Compound & Functional & Remark & Stretched C–C distance of the dissociating bond in the transition state [Å] & Absolute value of the transition-state imaginary frequency, frozen slab [1/cm] & net Bader charge of the adsorbate at the transition state [e] & Change in forward activation energy on including zero-point energy [eV] \\
\hline
CCHCHC(CC)CC(a) → CCHCHCCC(a) + C2(a) on the ruthenium (10$\bar{1}$1) surface & rev-vdW-DF2 & the barrier may be far too high, as the path may not begin at the reactant's lowest pose & 2.13 & 312 & -2.04 & -0.08 \\
loss of a C atom from CCHCH(C)O* to the Ir(111) surface, leaving CCHCHO* + C* & rev-vdW-DF2 & - & 1.92 & 368 & -0.96 & -0.05 \\